bare Ru(0001) versus amorphous HfO2 with 6.7 OH per nm², initial uptake of (cyclopentadienyl)tris(dimethylamido)hafnium after the inhibitor 1,3-dimethylimidazol-2-ylidene (100 Pa; a full layer wherever it stays), precursor at 10 Pa
functional: transition-state theory on rev-vdW-DF2//r²SCAN+rVV10 (no better than guessing on published processes)
remark: this method missed its lab check on sticking probabilities; first steps on ideal surfaces, not a film's selectivity; one patch of a glass that a learned potential made; this approach missed its lab check on selectivity; uptake on Ru(0001) may be too low
log10(R_Ru(0001)/R_HfO2) for uptake at 250 °C: -41.9
log10(R_Ru(0001)/R_HfO2) for uptake at 350 °C: -36.6